First-principles data

DFT-r2SCAN run on La₂ScZrAs₄ (P2/m) finished: avg. Bader charge (La) = 1.59 e, avg. Bader charge (Sc) = 1.68 e, avg. Bader charge (Zr) = 1.78 e, avg. Bader charge (As) = -1.66 e
DFT-r2SCAN run on Tc3Pt (P63/mmc) finished: avg. Bader charge (Tc) = 0.33 e, avg. Bader charge (Pt) = -0.99 e
DFT-r2SCAN run on Pd2PtB (Imm2) finished: avg. Bader charge (Pd) = -0.01 e, avg. Bader charge (Pt) = -0.42 e, avg. Bader charge (B) = 0.45 e
r²SCAN+rVV10 run on C₁₄H₁₁N₃O₂ (P1̄) finished: avg. Bader charge (C) = 0.17 e, avg. Bader charge (H) = 0.08 e, avg. Bader charge (O) = -0.48 e, avg. Bader charge (N) = -0.75 e
DFT-r2SCAN run on Heusler LuNi2Sn (Fm-3m) finished: avg. Bader charge (Lu) = 1.50 e, avg. Bader charge (Ni) = -0.65 e, avg. Bader charge (Sn) = -0.21 e
r²SCAN+rVV10 run on C₁₄H₂₈Co₃N₆O₂₀P₄ (P1̄) finished: avg. Bader charge (N) = -1.29 e, avg. Bader charge (H) = 0.35 e, avg. Bader charge (Co) = 1.43 e, avg. Bader charge (C) = 0.51 e, avg. Bader charge (P) = 3.65 e, avg. Bader charge (O) = -1.41 e
r²SCAN+rVV10 run on Cs₄PtP₂ (R3̄m) finished: avg. Bader charge (Cs) = 0.71 e, avg. Bader charge (Pt) = -0.78 e, avg. Bader charge (P) = -1.04 e
r²SCAN+U run on Sr2HoCu2GaO7 (Ima2) finished: avg. Bader charge (Sr) = 1.61 e, avg. Bader charge (Ho) = 2.20 e, avg. Bader charge (Cu) = 1.10 e, avg. Bader charge (Ga) = 1.84 e, avg. Bader charge (O) = -1.35 e